| Compound | Symmetry | Case | Functional | Result |
|---|---|---|---|---|
| TiNb2Mn3 | P4/mmm | under uniaxial strain of +0.5% in the [100] direction | r2SCAN | magnetization M 0.08 μ_B/atom |
| In4NPAs2 | R3m | - | HSE06 | frequency of the lowest Γ-point optical mode (negative values denote imaginary frequencies) 36.56 cm^-1 |
| Al2BP2As | I-4m2 | -0.8% isotropic strain within the (001) plane | r2SCAN | out-of-plane strain ε⊥ for the (001) orientation 0.551 % |
| MgZrIrGa | F-43m | - | PET-OMat-S (machine-learned potential) | formation enthalpy -0.56 eV per atom |
| Mo2TiSe6 | C2/m | on the lattice of Zr2TiSe6 | MS-B86bl | electronic DOS in a window of about ±0.2 eV centered on the Fermi energy 0.416 states/eV per atom |
| Mg2Cd3Te5 | R-3m | - | LDA (VWN) | electronic DOS in a window of about ±0.2 eV centered on the Fermi energy 0.359 states/eV per atom |
| Cl3F | Cmc21 | - | PET-MAD-S 1.6+D3(BJ) (machine-learned potential) | formation enthalpy -0.33 eV per atom |
| Sn3Ge2Te10 | P-3m1 | - | LDA | electronic DOS in a window of about ±0.4 eV centered on the Fermi energy 0.663 states/eV per atom |
| ZrSe | P4/nmm | - | PET-OMAD-S (machine-learned potential) | atomic volume 19.7 Å³ per atom |
| Zn2IBr3 | P-4m2 | - | r2SCAN | electronic DOS in a window of about ±0.2 eV centered on the Fermi energy 0.123 states/eV per atom |
| Nb2PtSi2 | Immm | - | MS-PBEl | electronic DOS in a window of about ±0.2 eV centered on the Fermi energy 0.338 states/eV per atom |
| CaBr3 | P-1 | on the lattice of SrBr3 | GW (G₀W₀@r²SCAN) | computed band gap 3.89 eV |
| Na2BaSrBi2 | P-4m2 | - | PET-OMAD-S (machine-learned potential) | formation enthalpy -0.69 eV per atom |
| ZrRuAg2 | P4/mmm | - | LDA+SOC | electronic DOS in a window of about ±0.2 eV centered on the Fermi energy 0.148 states/eV per atom |
| TaRe3 | P2/m | - | PBEsol | computed band gap 0.00 eV |
| TiAlB4 | P6/mmm | SL with (m, n) = (2, 2) | PBEsol | atomic volume 8.4 Å³ per atom |
| CdZn5S4Te2 | P3m1 | - | HSE06 | formation enthalpy -0.73 eV per atom |
| CaAgBi | F-43m | - | PET-OMAD-S (machine-learned potential) | frequency of the lowest Γ-point optical mode (negative values denote imaginary frequencies) 106.2 cm^-1 |
| Au2BrI | P-421m | at 2 gigapascals | HSE06+D3(BJ) | frequency of the lowest Γ-point optical mode (negative values denote imaginary frequencies) 25.85 cm^-1 |
| Al3AsSb2 | I-4m2 | -3.6% isotropic strain within the (001) plane | HSE06 | computed band gap 1.45 eV |
| Rh2ZnIn | P4/mmm | - | RPA@r²SCAN | formation enthalpy -0.50 eV per atom |
| Ba3GaO4F | I4/mcm | - | vdW-DF3-opt2 | atomic volume 16.9 Å³ per atom |
| PtAg3 | Pm-3m | +2% isotropic strain within the (111) plane | LDA | computed band gap 0.00 eV |
| Na2In2S3Te | C2 | - | r2SCAN | static relative permittivity 8.1 |